First-principles data

## Li2MnZrSe4 (P2/m, #10), FM
DFT-r2SCAN results
mean atomic volume: 20.5 A^3/atom

## Nb2Mo3Se10 (Cm, #8)
rVV10 results
ΔH_f: -0.68 eV/atom

## CoIr3Ge2 (P-6m2, #187)
DFT-r2SCAN results
ΔH_f: 0.05 eV/atom

## ZnIn2CdF6 (P4/mmm), at 3 GPa
DFT-HSE06 results
mean atomic volume: 15.5 A^3/atom